{"compound": "MoSSe3Te2W2", "space_group": "Cm", "method": "r2SCAN+D3(BJ)", "heat of formation [eV per atom]": -0.53}
{"compound": "ordered Cs0.625Na0.375Te", "space_group": "Cm", "method": "DFT-PBEsol", "heat of formation [eV per atom]": -0.77}
{"compound": "Cu4Pt5", "space_group": "I4/mmm", "method": "MACE-MPA-0 (machine-learned potential)", "heat of formation [eV per atom]": -0.11}
{"compound": "CdHg2Se5Zn2", "space_group": "I-4m2", "method": "DFT (LDA)", "remark": "doubtful: it includes the strain energy of another functional's geometry", "heat of formation [eV per atom]": -0.43}
{"compound": "AsBa3Hf3P5", "space_group": "Cm", "method": "DFT-HSE06", "heat of formation [eV per atom]": -1.27}
{"compound": "HgZn3Se4", "space_group": "Pmn21", "method": "PET-OMat-S (machine-learned potential)", "heat of formation [eV per atom]": -0.57}
{"compound": "CrMoW", "space_group": "P3m1", "method": "DFT-PBEsol", "heat of formation [eV per atom]": 0.06}
{"compound": "AlGa6N7", "space_group": "I-4m2", "method": "DFT (LDA)", "remark": "doubtful: it includes the strain energy of another functional's geometry", "heat of formation [eV per atom]": -0.91}
{"compound": "Mg2LaAs2", "space_group": "P-3m1", "method": "PET-MAD-S 1.6 (machine-learned potential)", "heat of formation [eV per atom]": -1.13}
{"compound": "GaInO3", "space_group": "Cmc21", "method": "MACE-MPA-0+D3(BJ) (machine-learned potential)", "heat of formation [eV per atom]": -1.88}
{"compound": "KPPb", "space_group": "P63mc", "method": "DFT-HSE06", "heat of formation [eV per atom]": -0.31}
{"compound": "Sc7Sn2Te2", "space_group": "Imm2", "method": "DFT-PBEsol", "heat of formation [eV per atom]": -0.78}
{"compound": "lanthanum yttriate (LaYO3)", "space_group": "R-3", "method": "WC", "heat of formation [eV per atom]": -3.60}
{"compound": "Bi2GaHf3Zr3", "space_group": "P-62m", "method": "DFT-PBEsol", "heat of formation [eV per atom]": -0.45}
{"compound": "AlMn5Nb4", "space_group": "P4/mmm", "method": "BEEF-vdW", "remark": "doubtful: it includes the strain energy of another functional's geometry", "heat of formation [eV per atom]": -0.15}
{"compound": "TaMo4Se10", "space_group": "P1", "method": "MS1", "remark": "doubtful: it includes the strain energy of another functional's geometry", "heat of formation [eV per atom]": -0.65}